Crystal  Case  Functional  Remark  Result
HfO2(-111) (monoclinic, clean surface)  ordered monolayer of the amine C12H27N (R-NH2 → RNH2*, R = dodecyl)  optB88-vdW on rev-vdW-DF2 geometries  not checked against measurements; a small difference, which magnifies errors  reaction energy ΔEr per molecule inserted into the monolayer (from 2.29 to 4.58 molecules/nm², negative if downhill) -2.0 eV
gas-phase ligand-exchange reaction WOCl4 + Al(C2H5)3 → WO(C2H5)Cl3 + Al(C2H5)2Cl  -  r²SCAN-D4//ωB97X-D3(BJ)  not checked against measurements  ΔrH(298 K) -81.0 kJ mol⁻¹
N-doped amorphous Ga-Zn-O (one N_O, Ga:Zn = 1:5)  at an O site originally bonded to Ga at 1.87 Å, Zn at 2.02 Å, Zn at 2.03 Å, Zn at 2.12 Å  DD-PBE0  a learned potential made the glass; not checked against measurements, and a related check on crystals missed; a single hole may be bound too weakly; one site in one model  E_CBM - E(0/+) 1.79 eV; E_CBM - E(−/0) 1.51 eV; E(0/+) - E_VBM 1.80 eV; E(−/0) - E_VBM 2.09 eV
an isolated pair of neutral Kr and Ag atoms  lowest electronic state found, relative to the separate atoms  scalar-relativistic ωB97M-V  not checked against measurements  interatomic potential energy U(r) at r = 2.2 Å 1.488 eV; interatomic potential energy U(r) at r = 2.4 Å 0.705 eV; interatomic potential energy U(r) at r = 2.6 Å 0.335 eV; interatomic potential energy U(r) at r = 2.8 Å 0.153 eV; interatomic potential energy U(r) at r = 3 Å 0.062 eV